r²SCAN+rVV10 run on AcLaRb2Se4 [P2/m, #10] finished: electrons per atom (filled shells, Ac 5f) = 0.5, band centre from the valence band top (filled shells, Ac 5f) = -1.84 eV, electrons per atom (filled shells, Se 4p) = 4.9, band centre from the valence band top (filled shells, Se 4p) = -0.94 eV
r2SCAN run on Al4Rh5Zr [P4/mmm, #123] finished: permittivity at 633 nm (ε1) = -2.3, permittivity at 633 nm (ε2) = 18
r2SCAN run on Pt4Ni5Fe4 [I4/m, #87] finished: mean Bader basin volume (Fe) = 9.9 Å³, mean Bader basin volume (Ni) = 11.3 Å³, mean Bader basin volume (Pt) = 17.2 Å³
r2SCAN run on Al3Mn4Hf2C3 [C2/c, #15] finished: states at Fermi level with spin-orbit coupling = 0.39 per eV per atom, cohesive energy with spin-orbit coupling = 5.31 eV/atom